DFT results

When In2Sn4Bi (space group Cmmm) is calculated with r2SCAN, the reflectivity at 450 nm is 85 %, the reflectivity at 550 nm is 83 %, the reflectivity at 633 nm is 85 % and the reflectivity at 650 nm is 85 %. When Rh4Pt (space group Immm, orthorhombic) is calculated with r2SCAN, the reflectivity at 450 nm is 77 %, the reflectivity at 550 nm is 81 %, the reflectivity at 633 nm is 82 % and the reflectivity at 650 nm is 82 %.